First-principles data

unsupported (011) nanosheet comprising 8 cationic layers of orthorhombic Pca21-HfO<sub>2</sub>, polar along c, unpassivated, lateral cell optimized, areas and face polarities as cut | LDA on r2SCAN+rVV10 geometries (remark: not checked against measurements) | energy of the crystal that it was cut from relative to the bulk monoclinic (P21/c) phase: 48.6 meV per cation
free-standing (100) slab of tetragonal (P42/nmc) Hf<sub>0.5</sub>Zr<sub>0.5</sub>O<sub>2</sub> with 8 cation layers, hkl relative to a 3.6 Å × 3.6 Å × 5.2 Å cell, alternating Hf and Zr cation planes, unpassivated | r2SCAN+rVV10 (remark: not checked against measurements) | energy of the crystal that it was cut from relative to the bulk monoclinic (P21/c) phase: 94.5 meV per cation
unsupported (111) nanosheet comprising 8 cationic layers of orthorhombic Pca21-ZrO<sub>2</sub>, polar direction c, at the film's own equilibrium in-plane lattice, areas of the bulk-truncated cell, no surface passivation | r2SCAN+rVV10 (remark: not checked against measurements) | energy of the crystal that it was cut from relative to the bulk monoclinic (P21/c) phase: 34.8 meV per cation | vacuum level at the polarization's positive face minus that at its negative face: -2.71 eV